DFT results

| Crystal | Symmetry | Functional | Electron effective mass [m_0] |
|---|---|---|---|
| C8H22N2O7 | P21 | r²SCAN+rVV10 | 13.00 |
| Sr2ScAlO5 | Ima2 | r2SCAN meta-GGA | 0.57 |
| CeTh4O10 | R-3m, No. 166 | r2SCAN meta-GGA | 11.00 |
| C4H8F2O6Pb2S2 | C2/c, No. 15 | r²SCAN+rVV10 | 2.00 |
| Rb2KAg3Bi2 | R-3m, No. 166 | r²SCAN+rVV10 | 0.30 |
| Hf2ZrN4 | Cmcm | r2SCAN meta-GGA | 0.42 |
| CsNa2CuO2 | Pnnm, No. 58 | r2SCAN meta-GGA | 0.73 |
| FrRb3H4 | I4/mmm, No. 139 | r²SCAN+rVV10 | 0.50 |
| Pb3Bi2Te6 | R-3m, No. 166 | r²SCAN+rVV10 | 0.40 |
| C10H8N6 | P21/c, No. 14 | r²SCAN+rVV10 | 3.40 |
| Fr2OsCl6 | Fm-3m | r²SCAN+rVV10 | 11.00 |
| Ca(HSeO4)2·H2O | P21/c, No. 14 | r²SCAN+rVV10 | 0.63 |
| hexagonal dysprosium manganite | P63cm, No. 185 | r²SCAN+U | 1.00 |
| LiY2FeO6 | R-3, No. 148 | r²SCAN+U | 3.40 |
| CaSe2 | Pa-3, No. 205 | r²SCAN+rVV10 | 1.90 |
| HgTiVI6 | P312 | r²SCAN+U+rVV10 | 3.10 |
| KCu2IBr2 | P21/m, No. 11 | r²SCAN+rVV10 | 0.37 |
| HfHCl3 | Ima2, No. 46 | r²SCAN+rVV10 | 1.90 |
| K2TiPoS2 | Cmcm, No. 63 | r²SCAN+rVV10 | 0.90 |
| BaSr2F7 | C2/m, No. 12 | r2SCAN meta-GGA | 36.00 |
| Pd(SeO3)2 | P21/c | r2SCAN meta-GGA | 1.60 |
| CsLiTiBr6 | P312 | r²SCAN+rVV10 | 7.20 |
| C15H16Cl4S2Sn | C2/c, No. 15 | r²SCAN+rVV10 | 1.20 |
| C14H18Ag2I4N2 | P-1 | r²SCAN+rVV10 | 4.20 |